Simulation summary

Task: estimate the PBEsol + Boltzmann transport with a constant relaxation time result for B2 Os1 Y1 [Pnma] (r2SCAN structure, axes b < a < c) (remark: the same calculation in r2SCAN missed its lab check on Hall coefficients for a constant mean free path; a component's sign depends on the scattering that is assumed).
Answer: low-field ordinary Hall constant at 295 K for a field applied along the a direction (positive if hole-like) -11.6 ×10⁻¹⁰ m³/C, ordinary low-field Hall coefficient RH for B ∥ b at 295 K (negative for electrons) -6.28 ×10⁻¹⁰ m³/C, ordinary Hall coefficient R0 in the low-field limit (T = 295 K, H ∥ c, negative for electrons) -5.85 ×10⁻¹⁰ m³/C and low-field ordinary Hall constant at 295 K, averaged over field directions (positive if hole-like) -7.89 ×10⁻¹⁰ m³/C

Task: estimate the PBEsol on r2SCAN+rVV10 geometries result for a freestanding HfO2 membrane with (001) faces and 6 cation layers, derived from the polar oIII polymorph (Pca2_1) (polar axis c, 1×2 cell, with 2 × (OH⁻ added on the positive face and H⁺ added on the negative face), doped with 1 Ca for Hf and 1 O vacancy per 52 Å² cell, dopants in the outermost cation layer at the polarization's positive face) (remark: not checked against measurements; sensitive to the arrangement of H).
Answer: dopant-induced shift in the vacuum-level step ΔE_vac (P+ surface minus P− surface) 0.76 eV

Task: estimate the scalar-relativistic r2SCAN result for an isolated pair of neutral Sb and Au atoms (lowest electronic state found).
Answer: HOMO eigenvalue at an interatomic distance of 1.5 Å -5.43 eV, HOMO eigenvalue at an interatomic distance of 1.6 Å -5.30 eV, HOMO eigenvalue at an interatomic distance of 1.8 Å -5.19 eV, HOMO eigenvalue at an interatomic distance of 2 Å -5.21 eV, HOMO eigenvalue at an interatomic distance of 2.2 Å -5.30 eV and HOMO eigenvalue at an interatomic distance of 2.4 Å -5.42 eV

Q: What does r2SCAN on r2SCAN+rVV10 geometries give for a surface O atom (bonded to 5 Al; 2.2 Å below the adsorbate-free surface's top heavy atom) beside the adsorbed product of the step Hf(NEtMe)4 → Hf(NEtMe)3* + NEtMe* on bare, unpassivated (0001) surface of the α polymorph of Al2O3 (coverage 0.73 per nm²) (remark: the product may have lower forms)?
A: The O Bader charge (ground state) is -1.70 e and the final-state partial charge on O from Bader analysis, including the charge of the core hole is -0.99 e.

Q: What does HSE06 give for La on W's site in free-standing monolayer 2H-WS2 (remark: such values missed their lab check)?
A: The acceptor level (0/-1) above Ev is 1.08 eV, the acceptor level (0/-1) below Ec is 1.28 eV, the (0/-1) transition level referenced to vacuum is -5.04 eV, the double acceptor level (-1/-2) above Ev is 2.05 eV, the double acceptor level (-1/-2) below Ec is 0.31 eV and the (-1/-2) transition level referenced to vacuum is -4.06 eV.

Q: What does r2SCAN on HSE06 geometries give for Hf-site La (LaHf) in HZO [Pc] (polar orthorhombic phase, Hf and Zr in alternate (001) planes, charge +2, spin 3/2, about C1 symmetry, nucleus: O with 1 O at 2.08 Å, 1 Hf at 2.11 Å, 1 Zr at 2.11 Å and 1 La at 2.32 Å, 5.2 Å from the atom with the most spin) (remark: a lower, rearranged state exists; the defect's images may have set the spin's place)?
A: The ¹⁷O quadrupole coupling constant is -7.97 MHz and the integrated spin magnetization in the atom's Voronoi volume is 0.490 electrons.

Q: What does r2SCAN+rVV10 give for rutile-structured TiO2 with 2 dysprosium substituted for titanium and 1 missing oxygen atom per 8 formula units (lowest arrangement found, stress-free, space group Imm2) (remark: not checked against measurements)?
A: The effective number of neighbours coordinating dysprosium is 5.9, the maximum atomic displacement of Dy relative to its ideal position is 0.16 angstrom and the maximum atomic displacement of O relative to its ideal position is 0.26 angstrom.

Task: estimate the RPBE//r2SCAN+rVV10 result for the reaction Mg* + 2 Cl* + H(Me2amd)(g) → Mg vacancy + MgCl(Me2amd)(g) + HCl(g) (Me2amd = N,N'-dimethylacetamidinate) at a top Mg atom (originally bonded to 5 Cl) on MgCl2 surface with (10-14) orientation (1.56 nm² cell) (remark: r2SCAN+rVV10 missed its lab check on which materials etch).
Answer: ΔE_overall per atom removed 2.19 eV